| Formula | Space group | System | Method | Result |
|---|---|---|---|---|
| intermetallic YPd2Mg3 | P6/mmm | using the YNi2Mg3 cell parameters | r2SCAN meta-GGA | mean distance to the nearest neighbour 2.715 Å; mean distance from the Pd site to its 6 nearest neighbours 2.613 Å |
| BiYSr2O2Te3 | Cm | (001) plane strained biaxially by +2.4%, remaining dimensions unchanged | HSE06 hybrid DFT | mean distance to the nearest neighbour 2.501 Å; shortest distance from Y to its first shell of neighbours 2.039 Å; longest distance from Y to its first shell of neighbours 2.039 Å |
| WV2C (tungsten vanadium carbide) | Cmcm | uniaxially strained by +3% along [100], zero transverse strain | r2SCAN meta-GGA | mean distance to the nearest neighbour 2.241 Å; shortest distance from V to its first shell of neighbours 2.181 Å; longest distance from V to its first shell of neighbours 2.422 Å |
| ordered In0.25Al0.75Sb0.5As0.5 | R3m | (0001) plane strained biaxially by -2.25%, remaining dimensions unchanged | HSE06 hybrid DFT | mean distance to the nearest neighbour 2.529 Å; shortest distance from Al to its first shell of neighbours 2.446 Å; longest distance from Al to its first shell of neighbours 2.643 Å |
| TaNbRu2Ir4 | Pmm2 | on the lattice of TaNbRu2Co4 | r2SCAN meta-GGA | mean distance to the nearest neighbour 2.607 Å; mean distance from the Ir site to its 12 nearest neighbours 2.622 Å |
| Co2TaSi2 | I4/mmm | +2.4% biaxial strain in the (100) plane, other dimensions held | r2SCAN meta-GGA | mean distance to the nearest neighbour 2.346 Å; shortest distance from Ta to its first shell of neighbours 2.826 Å; longest distance from Ta to its first shell of neighbours 3.097 Å |
| Li5HF4 | R-3m | (0001) plane strained biaxially by +4.5%, remaining dimensions unchanged | HSE06 hybrid DFT | mean distance to the nearest neighbour 2.063 Å; shortest distance from Li to its first shell of neighbours 2.058 Å; longest distance from Li to its first shell of neighbours 2.087 Å |
| intermetallic Ru4CuAl5 | P4/mmm | uniaxially strained by +3% along [100], zero transverse strain | r2SCAN meta-GGA | mean distance to the nearest neighbour 2.579 Å; shortest distance from Cu to its first shell of neighbours 2.645 Å; longest distance from Cu to its first shell of neighbours 3.105 Å |
| intermetallic La5Cd2Sn | I4/mcm | using the La5Zn2Sn cell parameters | r2SCAN meta-GGA | mean distance to the nearest neighbour 3.187 Å; mean distance from the Cd site to its 9 nearest neighbours 3.297 Å |
| LaAuSi (lanthanum gold silicide) | P6_3mc | using the LaAuGe cell parameters | DFT (PBEsol) | mean distance to the nearest neighbour 2.784 Å; mean distance from the Si site to its 3 nearest neighbours 2.598 Å |
| KAlSe2 (potassium aluminum selenide) | C2/c | using the KFeSe2 cell parameters | DFT (PBEsol) | mean distance to the nearest neighbour 2.584 Å; mean distance from the Al site to its 4 nearest neighbours 2.367 Å |
| intermetallic Nb3Ru | Cmcm | (001) plane strained biaxially by +3%, remaining dimensions unchanged | r2SCAN meta-GGA | mean distance to the nearest neighbour 2.815 Å; shortest distance from Nb to its first shell of neighbours 2.810 Å; longest distance from Nb to its first shell of neighbours 2.879 Å |
| Zn2Au3AgMg2Ca2 | C2 | using the Sr2Mg2AgAu3Zn2 cell parameters | r2SCAN meta-GGA | mean distance to the nearest neighbour 2.739 Å; mean distance from the Ca site to its 8 nearest neighbours 3.279 Å |
| intermetallic Fe2PtAl3 | P4/mmm | uniaxially strained by +2% along [100], zero transverse strain | r2SCAN meta-GGA | mean distance to the nearest neighbour 2.511 Å; shortest distance from Al to its first shell of neighbours 2.468 Å; longest distance from Al to its first shell of neighbours 2.971 Å |
| MgFeSn | P4/nmm | spins up-down-up-down | DFT (PBEsol) | mean distance to the nearest neighbour 2.724 Å |
| Co2S (cobalt sulfide) | Cmcm | sheared by +1.5% between the [001] and [100] axes | r2SCAN+D3(BJ) | mean distance to the nearest neighbour 2.148 Å; shortest distance from S to its first shell of neighbours 2.141 Å; longest distance from S to its first shell of neighbours 2.161 Å |